{"compound": "Bi2SSe2", "space_group": "R-3m, rhombohedral", "method": "r2SCAN+rVV10", "band gap pressure coefficient [meV/GPa]": -141, "computed band gap volume deformation potential [eV]": 4.39, "computed hydrostatic deformation potential of the lowest direct gap (dE/d ln V) [eV]": 4.39, "bulk modulus under hydrostatic loading [GPa]": 31.1}
{"compound": "Au9Ga2Sr3", "space_group": "Immm, orthorhombic", "method": "DFT-r2SCAN", "ρ × λ (worst axis) [×10⁻¹⁶ Ω m²]": 24.1}